{"formula": "Co3Fe", "sg": "#25", "case": "(010) plane strained biaxially by -1%", "xc": "optB86b-vdW", "magnetization M [μB/atom]": 1.8}